Simulation summary

crystal & space group & theory & remark & result \\
\hline
Cu2Mg2Sr3As4 & P-3m1, trigonal & PET-OMat-S+D3(BJ) (machine-learned potential) & without LO-TO splitting & ω_max(Γ) 293 cm^-1 \\
AgCa3Sr & Pm-3m, cubic & PBEsol & - & bulk modulus B0 22 GPa \\